DFT results

We ran HSE06 on the monoclinic CaMgF4(001) surface (C2/c) (7.8 Å thick) and found that its mean nearest-neighbour distance is 2.018 Å, its film thickness (nucleus to nucleus) is 7.045 Å and its shortest interatomic contact is 1.907 Å.
We ran r2SCAN on the tetragonal tin monoarsenide(100) surface (I4mm) (7.9 Å thick) and found that its mean nearest-neighbour distance is 2.665 Å, its film thickness (nucleus to nucleus) is 5.772 Å and its shortest interatomic contact is 2.652 Å.
When the tetragonal BaAg3In(100) surface (I4mm) (5.0 Å thick) is calculated with r2SCAN, the mean nearest-neighbour distance is 2.867 Å, the film thickness (nucleus to nucleus) is 3.076 Å and the shortest interatomic contact is 2.737 Å.
We ran r2SCAN on the monoclinic Ge2Si5C(010) surface (Cm) (7.3 Å thick) and found that its mean nearest-neighbour distance is 2.114 Å, its film thickness (nucleus to nucleus) is 6.706 Å and its shortest interatomic contact is 1.782 Å.
When the cubic Pd6BBi2(111) surface (Fm-3m) (4.8 Å thick) is calculated with r2SCAN, the mean nearest-neighbour distance is 2.287 Å, the film thickness (nucleus to nucleus) is 2.652 Å and the shortest interatomic contact is 2.091 Å.
When the tetragonal ZrTa2N(100) surface (P4/nmm) (6.6 Å thick) is calculated with r2SCAN, the mean nearest-neighbour distance is 2.286 Å, the film thickness (nucleus to nucleus) is 4.987 Å and the shortest interatomic contact is 1.952 Å.
When the tetragonal LaRu2Si2N(100) surface (I4/mmm) (10.2 Å thick) is calculated with r2SCAN, the mean nearest-neighbour distance is 2.097 Å, the film thickness (nucleus to nucleus) is 8.240 Å and the shortest interatomic contact is 1.731 Å.
We ran PBEsol on the (11-20) surface of RhCo2Ni (P3m1) (5.1 Å film) and found that its mean nearest-neighbour distance is 2.384 Å, its film thickness (nucleus to nucleus) is 4.004 Å and its shortest interatomic contact is 2.336 Å.
We ran r2SCAN on the (10-10) surface of TiCoAl (P63/mmc) (3.6 Å film) and found that its mean nearest-neighbour distance is 2.161 Å, its film thickness (nucleus to nucleus) is 2.857 Å and its shortest interatomic contact is 1.966 Å.
When the monoclinic Co5Ni2(001) surface (C2/m) (16.2 Å thick) is calculated with r2SCAN, the mean nearest-neighbour distance is 2.408 Å, the film thickness (nucleus to nucleus) is 15.24 Å and the shortest interatomic contact is 2.304 Å.
We ran r2SCAN on the orthorhombic ScNiP(100) surface (Pnma) (12.5 Å thick) and found that its mean nearest-neighbour distance is 2.379 Å, its film thickness (nucleus to nucleus) is 12.10 Å and its shortest interatomic contact is 2.184 Å.
We ran PBEsol on a thin (010)-oriented layer of SrNiF4 (roughly 7 angstroms thick, using the ordered phase's crystallographic axes, outermost fluorine atoms replaced by bromine) and found that its mean nearest-neighbour distance is 2.110 Å, its height difference Δz between the highest and lowest atoms is 7.077 Å and its substituent–host nearest-neighbor distance in the film is 2.396 Å.
When a (001) film of Ca3Mg2In2 (about 10 Å thick (on the ordered crystal's own axes), with Ba for the outermost Ca) is calculated with PBEsol, the mean nearest-neighbour distance is 3.162 Å, the height difference Δz between the highest and lowest atoms is 9.175 Å and the substituent–host nearest-neighbor distance in the film is 3.520 Å.
When the (010) surface of RbTlAu2I4 (I222) (4.3 Å film) is calculated with r2SCAN, the mean nearest-neighbour distance is 2.835 Å, the film thickness (nucleus to nucleus) is 3.343 Å and the shortest interatomic contact is 2.581 Å.
When the tetragonal LaZnPO(101) surface (P4/nmm) (7.3 Å thick) is calculated with HSE06, the mean nearest-neighbour distance is 2.332 Å, the film thickness (nucleus to nucleus) is 6.192 Å and the shortest interatomic contact is 2.221 Å.
We ran r2SCAN on the tetragonal Sc2Zr2Ag(110) surface (I4/mmm) (4.5 Å thick) and found that its mean nearest-neighbour distance is 2.876 Å, its film thickness (nucleus to nucleus) is 2.183 Å and its shortest interatomic contact is 2.820 Å.
We ran r2SCAN on the monoclinic In4HgTe3(010) surface (P2/c) (8.7 Å thick) and found that its mean nearest-neighbour distance is 2.977 Å, its film thickness (nucleus to nucleus) is 7.303 Å and its shortest interatomic contact is 2.949 Å.
We ran PBEsol on the tetragonal MnCo3(100) surface (I4/mmm) (5.2 Å thick) and found that its mean nearest-neighbour distance is 2.402 Å, its film thickness (nucleus to nucleus) is 3.765 Å and its shortest interatomic contact is 2.373 Å.
We ran PBEsol on the D019 TiCo3(10-10) surface (P63/mmc) (8.7 Å thick) and found that its mean nearest-neighbour distance is 2.407 Å, its film thickness (nucleus to nucleus) is 7.082 Å and its shortest interatomic contact is 2.351 Å.
We ran PBEsol on a thin (100)-oriented layer of Fe5Pt5Pd2 (roughly 12 angstroms thick, using the ordered phase's crystallographic axes, outermost iron atoms replaced by cobalt) and found that its mean nearest-neighbour distance is 2.534 Å, its height difference Δz between the highest and lowest atoms is 10.62 Å and its substituent–host nearest-neighbor distance in the film is 2.337 Å.
We ran r2SCAN+D3(BJ) on a free-standing 2D crystal of monoclinic TiS2I2 (C2/m) (2L) and found that its mean nearest-neighbour distance is 2.435 Å, its height difference Δz between the highest and lowest atoms is 10.73 Å and its mean layer spacing is 6.887 Å.
We ran HSE06 on the rhombohedral iridium(III) fluoride(11-20) surface (R-3c) (4.9 Å thick) and found that its mean nearest-neighbour distance is 1.932 Å, its film thickness (nucleus to nucleus) is 4.755 Å and its shortest interatomic contact is 1.890 Å.
When the (001) surface of IrSb2 (P21/c) (6.1 Å film) is calculated with r2SCAN, the mean nearest-neighbour distance is 2.586 Å, the film thickness (nucleus to nucleus) is 4.261 Å and the shortest interatomic contact is 2.556 Å.
We ran r2SCAN on the tetragonal CaPdAuAg(100) surface (I-4m2) (8.3 Å thick) and found that its mean nearest-neighbour distance is 2.847 Å, its film thickness (nucleus to nucleus) is 6.777 Å and its shortest interatomic contact is 2.751 Å.